DFT results

compound & functional & result \\
\hline
Fm-3m Co2MnSi(110) on Fd-3m ZnAl2O4(110) & r²SCAN+rVV10 & shortest distance across 1.87 Å; interface dipole 0.0677 eV \\
tantalum carbide (100) deposited on MgCu$_{2}$ (100) & r²SCAN+rVV10 & work of separation 2.24 J/m²; shortest distance across 1.90 Å; contact potential -0.800 eV \\